First-principles data

Formula & Symmetry & Theory & Current-weighted average electron MFP ⟨ℓ⟩ at 300 K [nm] & Current spin polarization (majority spin positive) [%] \\
\hline
trigonal Fe7Al2 & P-3m1, trigonal & PBEsol & 7.4 & 75 \\
layered double perovskite BaLaCo2O6 & - & PBEsol & 5.7 & 49 \\